Simulation summary

Crystal; Case; Method; Remark; Result
a free-standing (100) film of 4 cation layers cut from θ (C2/m) Al2O3; indexed on a 11.8 × 2.9 × 5.6 Å cell, bare; one-shot HSE06 on r²SCAN+rVV10 orbitals and geometries; "not checked against measurements; the k-mesh can miss a band edge"; "average ionization potential of the two surfaces 8.08 eV; average electron affinity (EA) of the top and bottom surfaces 1.87 eV; theoretical band-gap energy (counting any surface states) 6.21 eV"
free-standing (001) slab of polar orthorhombic (Pca21) ZrO2 with 8 cation layers; after in-plane cell relaxation, using pre-relaxation areas, no surface passivation, c as polar axis, P+ and P− faces as cut; r²SCAN+rVV10; "not checked against measurements; the film left that phase as it relaxed, and what it became depends on the search; the k-mesh can miss a band edge"; "IP of the P+ surface 7.71 eV; ionization energy (IE) at the face with negative polarization charge 7.71 eV; Eea (positively polarised face) 3.50 eV; electron affinity of the negative polar surface 3.50 eV; theoretical band-gap energy (counting any surface states) 4.21 eV"
freestanding (0001)-oriented film of wurtzite ZnO (P63mc, 3 cation layers thick); 2×2 lateral supercell (A = 36 Å²), F⁻ anions added on the positive polar face and H⁺ cations on the negative one, 2 per face; r²SCAN+rVV10; "the same calculation in HSE06 missed its lab check; sensitive to the arrangement of H; the k-mesh can miss a band edge"; "bulk-referenced IP on the positive side of the polarization 6.76 eV; ionisation energy from the bulk band edge (polarisation's negative face) 4.99 eV"
Pbcn Hf0.5Zr0.5O2 (100) slab in vacuum (6 cation layers); indices in the a, b, c = 4.9, 5.7, 5.2 Å setting, Hf/Zr alternating plane by plane, adsorbate-free; one-shot HSE06 on r²SCAN+rVV10 orbitals and geometries; "this method missed its lab check; the k-mesh can miss a band edge"; ionisation energy I from bulk Ev (mean of top and bottom faces) 8.68 eV
a free-standing (101) film of 6 cation layers cut from tetragonal (P42/nmc) ZrO2; indexed on a 3.6 × 3.6 × 5.2 Å cell, bare, doped with 2 Al for Zr and 1 O vacancy per 45 Å² cell, dopants in the middle layers; one-shot HSE06 on r²SCAN+rVV10 orbitals and geometries; "not checked against measurements; the doped film is only metastable; the k-mesh can miss a band edge"; "IP (surface with the higher vacuum level) 7.91 eV; surface ionization potential on the side where the vacuum level lies lower 7.83 eV; electron affinity (EA) at the higher-vacuum-level face 2.67 eV; depth of the conduction band minimum below the lower of the two surface vacuum levels 2.59 eV; theoretical band-gap energy (counting any surface states) 5.23 eV"
a free-standing (100) film of 6 cation layers cut from polar orthorhombic (Pca21) ZrO2; polar axis c, 1×2 cell, bare, doped with 1 Ti for Zr per 51 Å² cell, dopants in the outermost cation layer; one-shot HSE06 on r²SCAN+rVV10 orbitals and geometries; "not checked against measurements; the k-mesh can miss a band edge"; "ionization potential (IP) at the face nearest the dopants 9.10 eV; ionisation potential of the surface furthest from the dopants 8.24 eV; EEA at the dopant-side face 3.98 eV; electron affinity (E_vac − EC), far face 3.12 eV; theoretical band-gap energy (counting any surface states) 5.12 eV"
m-HfO2 (001) slab in vacuum (P21/c, 6 cation layers); 2×1 cell, bare, doped with 1 Ti for Hf per 53 Å² cell, dopants in the outermost cation layer; one-shot HSE06 on r²SCAN+rVV10 orbitals and geometries; "not checked against measurements; the k-mesh can miss a band edge"; "ionization potential (IP) at the face nearest the dopants 8.16 eV; ionisation potential of the surface furthest from the dopants 8.14 eV; EEA at the dopant-side face 3.06 eV; electron affinity (E_vac − EC), far face 3.03 eV; theoretical band-gap energy (counting any surface states) 5.11 eV"
unsupported ultrathin film of rutile-phase SnO2 (P42/mnm) consisting of 3 cation planes parallel to (100); zero adsorbate coverage; HSE06 on r²SCAN+rVV10 geometries; "not checked against measurements; the k-mesh can miss a band edge"; "average ionization potential of the two surfaces 8.99 eV; average electron affinity (EA) of the top and bottom surfaces 5.92 eV; theoretical band-gap energy (counting any surface states) 3.07 eV"
10-cation-layer brookite TiO2(001) slab in vacuum; pristine surface, indexed using lattice parameters 9.2, 5.4 and 5.1 Å; r²SCAN+rVV10; "not checked against measurements; the k-mesh can miss a band edge"; "average ionization potential of the two surfaces 7.50 eV; average electron affinity (EA) of the top and bottom surfaces 4.75 eV; theoretical band-gap energy (counting any surface states) 2.75 eV"
m-ZrO2 (-111) slab in vacuum (P21/c, 6 cation layers); 2 Zr of the second cation layer replaced by La, with 1 O vacancy, per 44 Å² cell, no adsorbates; one-shot HSE06 on r²SCAN+rVV10 orbitals and geometries; "not checked against measurements; the k-mesh can miss a band edge"; "ionization potential (IP) at the face nearest the dopants 6.86 eV; ionisation potential of the surface furthest from the dopants 7.59 eV; EEA at the dopant-side face 2.22 eV; electron affinity (E_vac − EC), far face 2.95 eV; theoretical band-gap energy (counting any surface states) 4.65 eV"
freestanding (10-10)-oriented film of wurtzite AlN (P63mc, 6 cation layers thick); 2×1 slab model with a 31 Å² cross section, 3 H2O added to each of its two faces; one-shot HSE06 on r²SCAN+rVV10 orbitals and geometries; "this method missed its lab check; some molecules are loosely bound and turn easily; sensitive to the arrangement of H; the k-mesh can miss a band edge"; ionisation energy I from bulk Ev (mean of top and bottom faces) 7.02 eV
a free-standing (110) film of 8 cation layers cut from polar orthorhombic (Pca21) HfO2; polar axis c, with 2 H2O taken up on each face per 36 Å² cell; one-shot HSE06 on r²SCAN+rVV10 orbitals and geometries; "not checked against measurements; sensitive to the arrangement of H; the k-mesh can miss a band edge"; "average ionization potential of the two surfaces 7.56 eV; average electron affinity (EA) of the top and bottom surfaces 1.23 eV; theoretical band-gap energy (counting any surface states) 6.34 eV"
a free-standing (-201) film of 6 cation layers cut from β (C2/m) Ga2O3; indexed on a 12.2 × 3.0 × 5.8 Å cell, 2×1 cell, with 2 NH3 taken up on each face per 45 Å² cell; r²SCAN+rVV10; "the same calculation in HSE06 missed its lab check; sensitive to the arrangement of H; the k-mesh can miss a band edge"; ionisation energy I from bulk Ev (mean of top and bottom faces) 4.62 eV
a free-standing (100) film of 6 cation layers cut from polar orthorhombic (Pca21) Hf0.5Zr0.5O2; polar axis c, Hf and Zr in alternate planes, 1×2 cell, bare, doped with 1 Ti for Hf per 51 Å² cell, dopants in the outermost cation layer at the face with the lower vacuum level before doping; r²SCAN+rVV10; "not checked against measurements; the k-mesh can miss a band edge"; "ionisation energy (face with the higher vacuum level before doping) 7.59 eV; ionisation energy (face with the lower vacuum level before doping) 8.24 eV; electron affinity (face with the higher vacuum level before doping) 3.59 eV; electron affinity (face with the lower vacuum level before doping) 4.24 eV; theoretical band-gap energy (counting any surface states) 3.99 eV"
a free-standing (100) film of 8 cation layers cut from rock salt (Fm-3m) MgO; 2×2 cell, with 2 HCl taken up on each face per 35 Å² cell; one-shot HSE06 on r²SCAN+rVV10 orbitals and geometries; "this method missed its lab check; sensitive to the arrangement of H; the k-mesh can miss a band edge"; "bulk-based ionization potential (IP) of the surface with higher E_vac 10.52 eV; IE from the bulk valence band edge (lower-E_vac face) 8.88 eV"
freestanding (10-10)-oriented film of wurtzite GaN (P63mc, 6 cation layers thick); bare slab, in-plane cell relaxed, areas from the unrelaxed cell; r²SCAN+rVV10; "not checked against measurements; the k-mesh can miss a band edge"; "average ionization potential of the two surfaces 5.94 eV; average electron affinity (EA) of the top and bottom surfaces 3.96 eV; theoretical band-gap energy (counting any surface states) 1.98 eV"